First-principles data

Ba2TeSe2S (space group P1)
functional: hybrid DFT (HSE06)
remark: doubtful: it includes the strain energy of another functional's geometry
ΔE_mix vs. P1 Ba2Se3S and P1 Ba2Te3S: -0.003 meV per atom